Computed values

IrMnZn₂ (#225); r2SCAN meta-GGA; highest spin moment in any atom-centred sphere 3.85 μB
Fe2MnGa (I4/mmm); r2SCAN meta-GGA; highest spin moment in any atom-centred sphere 3.50 μB